LAK on r²SCAN geometries predicts that an In atom (bonded to 5 O at 2.08 to 2.17 Å) in low-density amorphous InGaZnO4 (5.24 g/cm³) (defect-free quenched configuration #1) (remark: such values missed their lab check, which had only other elements; a learned potential made the glass) has a quadrupole coupling C_Q of ¹¹⁵In of -206 MHz. LAK on r²SCAN geometries gives an In atom (bonded to 6 O; 3.94 Å from the defect) at an O vacancy holding one H (charge +1; as H on metal; the missing O was bonded to 2 Ga and 1 Zn; nearest metals Ga at 1.9 Å, Zn at 1.9 Å, Ga at 2.4 Å, Ga at 2.4 Å and Ga at 3.4 Å) in amorphous In-Ga-Zn oxide (In:Ga:Zn = 2:1:1) (remark: such values missed their lab check, which had only other elements; a learned potential made the glass) a quadrupole coupling C_Q of ¹¹⁵In of -178 MHz. LAK on r²SCAN geometries predicts that an In atom (bonded to 6 O; to 5 O without the defect; 2.80 Å from the defect) at interstitial H (charge -1; as a hydroxyl; nearest metals Zn at 2.7 Å, In at 2.7 Å, In at 2.8 Å, Zn at 2.8 Å and In at 3.0 Å) in In-Zn-O in the amorphous phase (In:Zn at. ratio 1:1) (remark: such values missed their lab check, which had only other elements; a learned potential made the glass; it may ionize in a larger cell; metals trap two of the electrons, and in HSE06 such forms are almost never as stable as charge +1; includes a lasting rearrangement of the glass) has a quadrupole coupling C_Q of ¹¹⁵In of 229 MHz. HSE06 on r²SCAN geometries gives an In atom (bonded to 5 O; 3.13 Å from the defect) at an O vacancy (charge 0; the missing O was bonded to 3 In; nearest metals In at 1.9 Å, In at 2.4 Å, In at 3.1 Å, In at 3.7 Å and In at 3.8 Å) in amorphous In2O3 (remark: such values missed their lab check, which had only other elements; a learned potential made the glass; the structure isn't a minimum in HSE06; it may ionize in a larger cell; includes a lasting rearrangement of the glass) a quadrupole coupling C_Q of ¹¹⁵In of 344 MHz. HSE06 on r²SCAN geometries gives an In atom (bonded to 5 O; 3.66 Å from the defect) at an O vacancy (charge 0; the missing O was bonded to 1 In, 1 Ga and 1 Zn; nearest metals Ga at 1.7 Å, In at 1.8 Å, Zn at 2.5 Å, Zn at 3.3 Å and Zn at 3.5 Å) in In-Ga-Zn oxide (amorphous, 1:3:6 metal atomic ratio) (remark: such values missed their lab check, which had only other elements; a learned potential made the glass) a quadrupole coupling C_Q of ¹¹⁵In of 230 MHz. LAK on r²SCAN geometries predicts that an In atom (bonded to 6 O; 3.05 Å from the defect) at interstitial H (charge +1; as a hydroxyl; nearest metals Ga at 2.3 Å, In at 2.6 Å, In at 2.8 Å, In at 3.0 Å and In at 3.0 Å) in amorphous In-Ga oxide (In:Ga = 3:1) (remark: such values missed their lab check, which had only other elements; a learned potential made the glass) has a quadrupole coupling C_Q of ¹¹⁵In of -376 MHz. HSE06 on r²SCAN geometries gives an In atom (bonded to 6 O; 2.68 Å from the defect) at interstitial H (charge +1; as a hydroxyl; nearest metals Zn at 2.4 Å, In at 2.5 Å, In at 2.7 Å, Ga at 3.0 Å and In at 3.0 Å) in In-Ga-Zn oxide (amorphous, 3:1:2 metal atomic ratio) (remark: such values missed their lab check, which had only other elements; a learned potential made the glass) a quadrupole coupling C_Q of ¹¹⁵In of 221 MHz.